Simulation summary

At the r²SCAN+rVV10 level, the (001) facet of IrSr$_2$O$_5$ (space group Pnma) shows an IP of 3.73 eV.